DFT results

LDA gives Mo4SSe5Te2 in Pm (-2.25% uniaxial strain along [010]) an electron effective mass m* of 0.53 m0.
PBE gives ordered Al₀.₇₅Ga₀.₂₅N in P3m1 (at 3 GPa) an electron effective mass m* of 0.28 m0.
PBE predicts that MgHfSi₂O₇ in C2 has an electron effective mass m* of 0.62 m0.
LDA gives Li₃SrAlTe₄ in P-43m (+1% biaxial strain in the (001) plane) an electron effective mass m* of 0.30 m0.